When ScTiPt2 (P4/mmm) is calculated with DFT-r2SCAN, the formation enthalpy is -1.1 eV atom⁻¹. We ran MACE-MPA-0 (machine-learned potential) on La2YTl3S3TeSe2 (P1) and found that its formation enthalpy is -1.4 eV atom⁻¹. When Na2SnGeCl6 (R3) is calculated with DFT-PBEsol, the formation enthalpy is -1.3 eV atom⁻¹. We ran DFT-r2SCAN on NiS (nickel(II) sulfide) (Fm-3m) and found that its formation enthalpy is -0.3 eV atom⁻¹. Experimentally, NiS (millerite, R3m) has a formation enthalpy of -82 kJ/mol (298.15 K). We ran vdW-DF-cx on Ta2Ag (P4/nmm) (remark: doubtful: it includes the strain energy of another functional's geometry) and found that its formation enthalpy is 0.1 eV atom⁻¹. We ran DFT-r2SCAN on Mg2AgGaS4 (I-42m) and found that its formation enthalpy is -1.2 eV atom⁻¹. When SrMoIr (P4/nmm) is calculated with DFT-r2SCAN, the formation enthalpy is -0.1 eV atom⁻¹. When LuScO4 (Cm) is calculated with DFT-HSE06 (remark: doubtful: it includes the strain energy of another functional's geometry), the formation enthalpy is -3.0 eV atom⁻¹. We ran optB88-vdW on ordered Hf0.5Ti2.5MoGa2 (C2/m) (remark: doubtful: it includes the strain energy of another functional's geometry) and found that its formation enthalpy is -0.4 eV atom⁻¹. We ran SevenNet-0+D3(BJ) (machine-learned potential) on HfH2SeS (C2/m) and found that its formation enthalpy is -0.9 eV atom⁻¹. We ran DFT-PBEsol on Au2CdSiS3Te (Cm) (remark: doubtful: it relaxed to a cell whose proportions differ from the given one's by over 8%) and found that its formation enthalpy is -0.2 eV atom⁻¹. When TaNbN (P31m) is calculated with DFT-r2SCAN, the formation enthalpy is -1.0 eV atom⁻¹. When CGe9Si2 (P3m1) is calculated with DFT-HSE06 (remark: doubtful: it includes the strain energy of another functional's geometry), the formation enthalpy is 0.3 eV atom⁻¹. When Hf2Ti2Al3 (P6/mmm) is calculated with DFT (LDA), the formation enthalpy is -0.4 eV atom⁻¹. We ran DFT-PBEsol on CoAg4Sn (C2/m) and found that its formation enthalpy is 0.2 eV atom⁻¹. We ran DFT-HSE06 on RuCuGa2 (P4/mmm) (remark: doubtful: it includes the strain energy of another functional's geometry) and found that its formation enthalpy is -0.3 eV atom⁻¹.